First-principles data

PBEsol+DMFT predicts that PdPt5 in C2/m has a maximum dynamically screened moment of a d shell in the paramagnetic state of 0.081 μ_B, a highest instantaneous on-site magnetic moment of the d electrons of 0.749 μ_B and a mass enhancement m*/m of 1.021.